Mg4CdS5 (I-4m2) | r²SCAN | net magnetic moment μ 0.00 Bohr magnetons per atom
CdPtO3 (Pnma) | r²SCAN | crystal density 10.29 g/cm3 | E_hull (compound itself excluded from the hull) 96 meV per atom | cohesive energy 3.88 eV/atom
PbHfO3 (R3c) | r2SCAN+rVV10 | net magnetic moment μ 0.00 Bohr magnetons per atom
Hf4GaSn2N2 (P-6m2), (0001) surface | r²SCAN | work function Φ 4.98 eV
BaCrP (P4/nmm) | r2SCAN+rVV10 | net magnetic moment μ 0.00 Bohr magnetons per atom
cubic Co3O4 | HSE06 | net magnetic moment μ 0.00 Bohr magnetons per atom
Na2Lu4Si8PN17 (Cm) | DD-r2SCANH with spin-orbit coupling | DD-r2SCANH minimum direct gap minus fundamental gap 0.78 eV
Ti7C6N (Immm) | r²SCAN | crystal density 4.98 g/cm3 | E_hull (compound itself excluded from the hull) 2 meV per atom | cohesive energy 7.09 eV/atom | Fermi-level density of states 0.14 per eV per atom
KAl2PSe2 (P-4m2) | r²SCAN | modulus of rigidity 26 GPa | tensile modulus 65 GPa
Gd2Ti2O7 (Fd-3m) | r²SCAN | volume 12.0 Å³ per atom
Al3VO6 (Pc) | r2SCAN+U | modulus of rigidity 126 GPa | tensile modulus 323 GPa
ZrTaC2 (R-3m) | r²SCAN | surface energy weighted by Wulff facet area fractions 1.67 J/m² | surface area fraction of the dominant form on the equilibrium crystal shape 100 % | degree of flatness of the equilibrium particle shape 1 | equilibrium crystal shape (ECS) elongation 1.01 | equilibrium crystal shape (ECS) sphericity Ψ 0.81 | formation energy E_f of 5 nm NPs -0.712 eV/atom